Calculated properties

formula, symmetry, theory, remark, energy of mixing from Ga2AlAs3 and Ga2AlP3 in the F222 structure [meV/atom]
Ga₂AlAsP₂, #5, SevenNet-0 (machine-learned potential), doubtful: the cell and its end members may not have kept one structure, 22.25